DFT results

Formula & Space group & Case & Functional & Electronic density of states near the Fermi level (within about 0.2 eV) [states/eV per atom] \\
\hline
V2RuCoSi2 & Pmn21 & (100) surface, 5.5 Å film & RPBE & 1.119 \\